According to r²SCAN, hexagonal Sc₃InN₂ (space group P6₃/mmc) (anion: N) has a reaction energy for hydrolysis to NH₃ of -3.41 eV per H₂O.